* HfTaW4 in Cmmm, #65, using the TiTaW4 cell parameters: DFT (r2SCAN) mean density of states in a window of roughly ±0.2 eV centred on E_F 0.565 states/eV per atom, Drude ħω_p (rms average over x, y and z) 6.230 eV, (ρλ)_avg over directions 9.339 10⁻¹⁶ Ω m²
* Fe2In3 in P-3m1, #164: DFT (PBEsol) mean density of states in a window of roughly ±0.2 eV centred on E_F 0.549 states/eV per atom, spin polarisation near the Fermi level -47.63 %, polycrystalline shear modulus in the Voigt-Reuss-Hill approximation 32.33 GPa, Young's modulus E in the Hill approximation 86.92 GPa, second-order elastic constant C11 135.0 GPa, second-order elastic constant C12 100.6 GPa